First-principles data

Task: estimate the r²SCAN+U result for LiNi4O4F [I4/mmm] (element: Li).
Answer: mean binding energy of lithium in the compound 4.56 eV/atom, average potential vs. Li metal for complete Li removal 4.56 V, volume expansion on Li insertion, relative to the empty host 3.2 %, E_hull of the fully Li-depleted phase (that phase excluded from the hull) 94 meV per atom and mean Li extraction potential from full to zero Li content 4.56 V

Task: estimate the r2SCAN meta-GGA result for YMnAl [Amm2].
Answer: calculated bandgap 0.00 eV

Q: What does r2SCAN meta-GGA give for half-Heusler LiCdAs [F-43m] (no spin)?
A: The mass per unit volume is 5.22 g/cm^3 and the cohesive energy Ec is 2.43 eV/atom.

Q: What does r²SCAN+rVV10 give for Fe3Cl8 [P2/m]?
A: The E_form is -1.12 eV/atom.

Task: estimate the DFT (PBE) result for NbCoGe [Pnma].
Answer: volume per atom 14.2 A^3/atom

Task: estimate the r2SCAN meta-GGA result for cesium hexachlorotechnetate (Cs2TcCl6) [Fm-3m].
Answer: magnetic moment 0.00 Bohr magnetons per atom

Task: estimate the r²SCAN+U result for RbCr(CO3)(OH)2 [Cmcm].
Answer: magnetic moment 0.00 Bohr magnetons per atom

Q: What does r2SCAN meta-GGA give for NaAl(CO3)2 [R-3c]?
A: The magnetic moment is 0.00 Bohr magnetons per atom.